DFT results

crystal  symmetry  method  result
trigonal BiGaTeO6  P-31c  r²SCAN shifted to the HSE06 gap+SOC  long-wavelength limit of the optical refractive index n∞ 2.14; electronic contribution to the dielectric constant 4.60; index of refraction n for 589 nm light 2.23; birefringence Δn at long wavelengths 0.019; birefringence (λ = 589 nm) 0.028; Abbe's number 17
triclinic TlNiF6  P-1  r²SCAN+U shifted to the HSE06 gap  long-wavelength limit of the optical refractive index n∞ 1.74; electronic contribution to the dielectric constant 3.04; index of refraction n for 589 nm light 1.80; birefringence Δn at long wavelengths 0.139; birefringence (λ = 589 nm) 0.162; Abbe's number 14
monoclinic KCrP2Se5S2  C2  r²SCAN+rVV10 shifted to the HSE06 gap  long-wavelength limit of the optical refractive index n∞ 2.47; electronic contribution to the dielectric constant 6.08; index of refraction n for 589 nm light 2.70; birefringence Δn at long wavelengths 0.213; birefringence (λ = 589 nm) 0.327; absorption threshold for vertical transitions at α = 1 μm⁻¹ 2.61 eV
In3ICl2  I4/mmm  r²SCAN+rVV10 shifted to the HSE06 gap  long-wavelength limit of the optical refractive index n∞ 2.53; electronic contribution to the dielectric constant 6.40; index of refraction n for 589 nm light 2.91; birefringence Δn at long wavelengths 0.050; birefringence (λ = 589 nm) 0.195; absorption threshold for vertical transitions at α = 1 μm⁻¹ 1.52 eV
monoclinic BaLaCoTaO6  Cm  r²SCAN+U shifted to the HSE06 gap  long-wavelength limit of the optical refractive index n∞ 2.12; electronic contribution to the dielectric constant 4.48; index of refraction n for 589 nm light 2.17; birefringence Δn at long wavelengths 0.022; birefringence (λ = 589 nm) 0.022; Abbe's number 32
rhombohedral CsZn2PuBr8  R-3  r²SCAN+rVV10 shifted to the HSE06 gap  long-wavelength limit of the optical refractive index n∞ 1.80; electronic contribution to the dielectric constant 3.23; index of refraction n for 589 nm light 1.83; birefringence Δn at long wavelengths 0.017; birefringence (λ = 589 nm) 0.018; Abbe's number 37
cubic Sr3LaBi3  P2_13  r²SCAN shifted to the HSE06 gap+SOC  long-wavelength limit of the optical refractive index n∞ 3.66; electronic contribution to the dielectric constant 13.4; index of refraction n for 589 nm light 3.55; absorption threshold for vertical transitions at α = 1 μm⁻¹ 0.71 eV; calculated absorption edge offset above Eg 0.08 eV; absorption threshold for vertical transitions at α = 10 μm⁻¹ 1.32 eV
triclinic KUI2Br8  P-1  r²SCAN+rVV10 shifted to the HSE06 gap  long-wavelength limit of the optical refractive index n∞ 2.04; electronic contribution to the dielectric constant 4.16; index of refraction n for 589 nm light 2.33; birefringence Δn at long wavelengths 0.584; birefringence (λ = 589 nm) 0.909; absorption threshold for vertical transitions at α = 1 μm⁻¹ 2.05 eV
CsFeSbCl6  C2  r²SCAN+U+rVV10 shifted to the HSE06 gap  long-wavelength limit of the optical refractive index n∞ 1.83; electronic contribution to the dielectric constant 3.35; index of refraction n for 589 nm light 1.89; birefringence Δn at long wavelengths 0.042; birefringence (λ = 589 nm) 0.052; Abbe's number 18
orthorhombic Bi3GaTe6  Cmc2_1  r²SCAN+rVV10 shifted to the HSE06 gap  long-wavelength limit of the optical refractive index n∞ 4.63; electronic contribution to the dielectric constant 21.4; index of refraction n for 589 nm light 5.15; birefringence Δn at long wavelengths 0.628; birefringence (λ = 589 nm) 0.269; absorption threshold for vertical transitions at α = 1 μm⁻¹ 0.97 eV
orthorhombic Ag3AsSe4  Pmn2_1  r²SCAN+rVV10 shifted to the HSE06 gap  long-wavelength limit of the optical refractive index n∞ 3.10; electronic contribution to the dielectric constant 9.63; index of refraction n for 589 nm light 3.66; birefringence Δn at long wavelengths 0.080; birefringence (λ = 589 nm) 0.802; absorption threshold for vertical transitions at α = 1 μm⁻¹ 1.04 eV
InWO4  Cmmm  r²SCAN+U shifted to the HSE06 gap  long-wavelength limit of the optical refractive index n∞ 2.25; electronic contribution to the dielectric constant 5.08; index of refraction n for 589 nm light 2.40; birefringence Δn at long wavelengths 0.279; birefringence (λ = 589 nm) 0.358; absorption threshold for vertical transitions at α = 1 μm⁻¹ 2.24 eV
monoclinic SnI2O6F2  P2_1  r²SCAN+rVV10 shifted to the HSE06 gap  long-wavelength limit of the optical refractive index n∞ 1.92; electronic contribution to the dielectric constant 3.67; index of refraction n for 589 nm light 1.96; birefringence Δn at long wavelengths 0.185; birefringence (λ = 589 nm) 0.209; Abbe's number 31
monoclinic SmCuS2  P2_1/c  r²SCAN shifted to the HSE06 gap  long-wavelength limit of the optical refractive index n∞ 2.80; electronic contribution to the dielectric constant 7.83; index of refraction n for 589 nm light 3.15; birefringence Δn at long wavelengths 0.103; birefringence (λ = 589 nm) 0.221; absorption threshold for vertical transitions at α = 1 μm⁻¹ 2.16 eV
rhombohedral CsTbS2  R-3m  r²SCAN+rVV10 shifted to the HSE06 gap  long-wavelength limit of the optical refractive index n∞ 2.18; electronic contribution to the dielectric constant 4.73; index of refraction n for 589 nm light 2.28; birefringence Δn at long wavelengths 0.058; birefringence (λ = 589 nm) 0.073; Abbe's number 15
monoclinic C12H15BN2  P2_1/m  r²SCAN+rVV10 shifted to the HSE06 gap  long-wavelength limit of the optical refractive index n∞ 1.76; electronic contribution to the dielectric constant 3.09; index of refraction n for 589 nm light 1.80; birefringence Δn at long wavelengths 0.319; birefringence (λ = 589 nm) 0.358; Abbe's number 24
monoclinic BiGa2AlO6  C2/c  r²SCAN shifted to the HSE06 gap+SOC  long-wavelength limit of the optical refractive index n∞ 1.96; electronic contribution to the dielectric constant 3.82; index of refraction n for 589 nm light 2.01; birefringence Δn at long wavelengths 0.089; birefringence (λ = 589 nm) 0.096; Abbe's number 22
monoclinic FeZrBr7  Pc  r²SCAN+U+rVV10 shifted to the HSE06 gap  long-wavelength limit of the optical refractive index n∞ 1.98; electronic contribution to the dielectric constant 3.93; index of refraction n for 589 nm light 2.12; birefringence Δn at long wavelengths 0.069; birefringence (λ = 589 nm) 0.106; absorption threshold for vertical transitions at α = 1 μm⁻¹ 2.75 eV
rhombohedral GdAt3  R-3  r²SCAN+rVV10 shifted to the HSE06 gap  long-wavelength limit of the optical refractive index n∞ 2.17; electronic contribution to the dielectric constant 4.70; index of refraction n for 589 nm light 2.27; birefringence Δn at long wavelengths 0.021; birefringence (λ = 589 nm) 0.029; Abbe's number 16
Mg6Se5S  C2/m  r²SCAN shifted to the HSE06 gap  long-wavelength limit of the optical refractive index n∞ 2.39; electronic contribution to the dielectric constant 5.70; index of refraction n for 589 nm light 2.50; birefringence Δn at long wavelengths 0.001; birefringence (λ = 589 nm) 0.001; Abbe's number 18
rhombohedral Li6TiI8  R-3m  r²SCAN+U+rVV10 shifted to the HSE06 gap  long-wavelength limit of the optical refractive index n∞ 2.03; electronic contribution to the dielectric constant 4.11; index of refraction n for 589 nm light 2.09; Abbe's number 24; absorption threshold for vertical transitions at α = 1 μm⁻¹ 4.07 eV; calculated absorption edge offset above Eg 1.32 eV
triclinic C7H19CoN12  P-1  r²SCAN+rVV10 shifted to the HSE06 gap  long-wavelength limit of the optical refractive index n∞ 1.80; electronic contribution to the dielectric constant 3.24; index of refraction n for 589 nm light 1.85; birefringence Δn at long wavelengths 0.185; birefringence (λ = 589 nm) 0.213; Abbe's number 21
Pb2CdO2BrCl  Cm  r²SCAN+rVV10 shifted to the HSE06 gap  long-wavelength limit of the optical refractive index n∞ 2.18; electronic contribution to the dielectric constant 4.75; index of refraction n for 589 nm light 2.27; birefringence Δn at long wavelengths 0.060; birefringence (λ = 589 nm) 0.062; Abbe's number 18
tetragonal Na5Gd4Si4O16F  I-4  r²SCAN shifted to the HSE06 gap  long-wavelength limit of the optical refractive index n∞ 1.71; electronic contribution to the dielectric constant 2.91; index of refraction n for 589 nm light 1.72; birefringence Δn at long wavelengths 0.008; birefringence (λ = 589 nm) 0.008; Abbe's number 63